First-principles data

- TlCu$_3$O$_2$ (space group P$\bar{3}$m1): TASK m$_e$* 0.58 m0
- BaPO3 (space group R3m): r2SCAN+D4 m$_e$* 1.43 m0
- Mg$_2$HgZn$_5$Te$_8$ (space group P3m1): PET-OMat-S+D3(BJ) (machine-learned potential) enthalpy of formation -0.44 eV atom⁻¹
- ScPt2Zn2Ga2 (space group R-3m): r2SCAN meta-GGA cell volume per atom 16.2 Å3/atom
- HfFeIrIn (space group F$\bar{4}$3m), +1.2% biaxial strain parallel to (110): PET-MAD-S 1.6 (machine-learned potential) (remark: without LO-TO splitting) ω$_{max}$(Γ) 215 cm⁻¹
- PbCdSe2 (space group Pmc21): HSE06 hybrid DFT m$_e$* 0.48 m0
- ScZrP (space group P4/nmm): rVV10 density of states N(E) averaged over approximately E$_F$ ± 0.2 eV 0.921 states/eV per atom
- WAu$_5$ (space group Cmmm), lattice parameters set to WIr$_5$ values: HSE06 hybrid DFT lowest zone-centre optic mode frequency (negative when imaginary) 116.0 cm⁻¹
- Ru$_2$Al$_7$ (space group P$\bar{3}$1m): HSE06 hybrid DFT computed E$_g$ 0.00 eV
- B$_4$N$_2$AsP (space group Pm): RPA@r2SCAN (remark: doubtful: the cell and its end members may not have kept one structure) energy of mixing ΔE$_{mix}$ (reference states: B$_2$NP and B$_2$NAs, both in space group Pmn21) 9.471 meV/atom
- TaNbAgNi (space group P4mm): RPA@r2SCAN enthalpy of formation 0.11 eV atom⁻¹
- InGaSTe (space group P$\bar{3}$m1): rVV10 enthalpy of formation -0.38 eV atom⁻¹